* anti-bixbyite magnesium nitride, holes: HSE06+SOC 900 K Seebeck coefficient when doped to 1e+18 carriers per cubic centimeter 875 uV/K, 900 K Seebeck coefficient when doped to 1e+19 carriers per cubic centimeter 676 uV/K, 900 K Seebeck coefficient when doped to 1e+20 carriers per cubic centimeter 478 uV/K, 900 K Seebeck coefficient when doped to 1e+21 carriers per cubic centimeter 280 uV/K
* SrCuCrS3 in P21/m: r²SCAN and HSE06 ε_inf 6.92, lattice contribution to the static dielectric constant 6.34, refractive index n 2.63, optical anisotropy Δn 0.374, sub-gap reflectivity R 0.202, electronic polarizability volume 18.2 Å³ per formula unit
* Sc2BaF8 in C2/m: DFT (r2SCAN) shortest Sc–F distance 2.11 Å, shortest Ba–F distance 2.71 Å
* In4Se3S in P63mc: r²SCAN and r²SCAN+rVV10 largest component of the Pockels tensor 0.38 pm/V, (n³r)_max 7.00 pm/V, maximum electro-optic figure of merit n³r/ε (ε along the field) 0.91 pm/V